DFT results

Zr2BN (space group Cmcm)
functional: HISS
calculated bandgap energy: 0.00 eV

PdRhScY (space group Imm2)
functional: HSE06
calculated bandgap energy: 0.00 eV

PtSi$_{2}$ (space group Pnnm), (001) slab, 12.5 Å slab
functional: HSE06
calculated bandgap energy: 0.00 eV

SnSiGe$_{2}$ (space group Pmc2$_{1}$), (010) slab, hydrogen-terminated film, 14.2 Å thick
functional: r2SCAN
calculated bandgap energy: 0.52 eV

LaTaO$_{4}$ (lanthanum tantalate) (space group I4$_{1}$/a), (101) slab, 4.9 Å slab
functional: HSE06
calculated bandgap energy: 5.71 eV

GaCu$_{2}$Mn (space group Fm$\bar{3}$m), (110) slab, 4.1 Å slab
functional: PBEsol
calculated bandgap energy: 0.00 eV

In$_{3}$Y$_{4}$Mg (space group I4/mmm), (100) slab, 10.5 Å slab
functional: HSE06
calculated bandgap energy: 0.00 eV

Bi2InS4I (space group C2/m), (010) surface, 5.9 Å film
functional: HISS+SOC
calculated bandgap energy: 1.61 eV

CdNa$_{2}$Br$_{2}$Cl$_{2}$ (space group Cmmm)
functional: DD-r2SCANH
calculated bandgap energy: 6.04 eV

PbGeSn$_{2}$Se$_{3}$Te (space group Amm2)
functional: LDA (VWN)
calculated bandgap energy: 0.39 eV

CoTi$_{6}$S$_{2}$ (space group P$\bar{6}$2m), (10$\bar{1}$0) slab, 17.3 Å slab
functional: vdW-DF-cx
calculated bandgap energy: 0.00 eV

HfLaGe$_{3}$ (space group P6$_{3}$/mmc)
functional: SOGGA
calculated bandgap energy: 0.00 eV

AgZr$_{2}$Sc$_{6}$, slab cut parallel to the (10$\bar{1}$0) plane, film thickness ~15 Å, plane indexed on the ordered lattice, Hf replacing the outermost Sc atoms
functional: HSEsol
calculated bandgap energy: 0.00 eV

In$_{5}$Cl$_{3}$I$_{2}$ (space group C2/m)
functional: HSE03
calculated bandgap energy: 1.69 eV

HgCdMgTe$_{3}$ (space group Cm)
functional: r2SCAN+rVV10
calculated bandgap energy: 1.08 eV

CsBr$_{3}$ (cesium tribromide) (space group Pnma), (010) slab, 9.8 Å slab
functional: HISS+SOC
calculated bandgap energy: 3.63 eV

IrCo (space group P-3m1)
functional: PBEsol+DMFT
calculated bandgap energy: 0.00 eV

Cu$_{3}$Ni$_{4}$Co$_{5}$ (space group Cm)
functional: r2SCAN
calculated bandgap energy: 0.00 eV

In$_{2}$CuAgNi$_{2}$ (space group P3m1), (11$\bar{2}$0) slab, 8.7 Å slab
functional: r2SCAN
calculated bandgap energy: 0.00 eV

NbHfBa$_{2}$O$_{6}$ (space group Fm$\bar{3}$m)
functional: LDA
calculated bandgap energy: 0.00 eV

WTiB$_{2}$ (space group Pmc2$_{1}$), (010) slab, 4.5 Å slab
functional: HSE06
calculated bandgap energy: 0.00 eV

Pd$_{2}$PtTe$_{3}$Se$_{3}$ (space group R3), nanosheet, 4L
functional: r2SCAN+D3(BJ)
calculated bandgap energy: 0.00 eV

Rh$_{3}$Mg$_{2}$Si (space group Cmmm)
functional: HSE06
calculated bandgap energy: 0.00 eV

Y3GaSe4S2 (space group P1)
functional: HSE06
calculated bandgap energy: 2.53 eV

Al$_{3}$TiZr$_{2}$ (space group P6$_{3}$/mmc), (10$\bar{1}$0) slab, 4.7 Å slab
functional: HSE03
calculated bandgap energy: 0.00 eV

Au$_{2}$RhSc (space group I$\bar{4}$m2), (100) slab, 6.1 Å slab
functional: HSE06
calculated bandgap energy: 0.00 eV

Al$_{2}$Ir (space group P$\bar{6}$2m), (10$\bar{1}$0) slab, 12.3 Å slab
functional: r2SCAN+SOC
calculated bandgap energy: 0.00 eV

Ga$_{3}$InCu (space group P2$_{1}$/m)
functional: MS1
calculated bandgap energy: 0.00 eV

Cu$_{2}$GeS$_{2}$Se (space group Imm2), (010) slab, 22.4 Å slab
functional: HSE06
calculated bandgap energy: 0.77 eV

Zn$_{2}$ZrSc (space group Fm$\bar{3}$m), (110) slab, 4.7 Å slab
functional: r2SCAN+SOC
calculated bandgap energy: 0.00 eV

RuNb$_{4}$ (space group C2/m), (100) slab, 12.9 Å slab
functional: HSE06
calculated bandgap energy: 0.00 eV

ZnHfO3 (space group R-3)
functional: HSE06
calculated bandgap energy: 5.73 eV